Calculated properties

Q: What does transition-state theory on r²SCAN+rVV10 give for a single Al adatom at a B-type step on Al(111) with 50% Zn in the edge row, at every other site (remark: this method missed its lab check on barriers; the adatom is metastable, as it's lower once it enters or rearranges the surface; the added element's arrangement is assumed; only a scale, as the barrier is under 3 kT)?
A: The downhill hop rate across the step edge, per path, 25 °C is 4.1e+11 s⁻¹, the downhill hop rate across the step edge, per path, 100 °C is 6e+11 s⁻¹, the downhill hop rate across the step edge, per path, 250 °C is 9.2e+11 s⁻¹ and the downhill hop rate across the step edge, per path, 400 °C is 1.2e+12 s⁻¹.

Q: What does transition-state theory on RPBE with r²SCAN+rVV10's prefactor give for an isolated Fe adatom at the A-type step (square microfacet) of Ir(111) (remark: the same calculation in r2SCAN+rVV10 missed its lab check on barriers)?
A: The downhill hop rate across the step edge, per path, 25 °C is 1.3e+06 s⁻¹, the downhill hop rate across the step edge, per path, 100 °C is 2.4e+07 s⁻¹, the downhill hop rate across the step edge, per path, 250 °C is 6.9e+08 s⁻¹ and the downhill hop rate across the step edge, per path, 400 °C is 4.4e+09 s⁻¹.